When a layer of O adatoms on Ru(0001) (O at a coverage of 15.7 × 10¹⁸ atoms m⁻²) is calculated with BEEF-vdW on rescaled rev-vdW-DF2 geometries (remark: the same calculation in rev-vdW-DF2 missed its lab check on pure metals), the integral adsorption energy per O atom relative to gaseous H2O − H2, negative if exothermic is 0.26 eV. We ran RPBE on rescaled rev-vdW-DF2 geometries on a layer of O adatoms on Cu(111) (O at a coverage of 9.9 × 10¹⁸ atoms m⁻²) (remark: the same calculation in rev-vdW-DF2 missed its lab check on pure metals; the layer reconstructs the surface, and other reconstructions may be lower; metastable, as a structure with a displaced host atom lies over 1 eV lower) and found that its integral adsorption energy per O atom relative to gaseous H2O − H2, negative if exothermic is 1.56 eV. We ran rev-vdW-DF2 on an atomic O adlayer on the Al-terminated NiAl(100) surface (O at a coverage of 10.6 × 10¹⁸ atoms m⁻²) (remark: this method missed its lab check on pure metals; the clean slab may be magnetic; the layer reconstructs the surface, and other reconstructions may be lower; metastable, as a structure with a displaced host atom lies lower) and found that its integral adsorption energy per O atom relative to gaseous H2O − H2, negative if exothermic is -2.00 eV.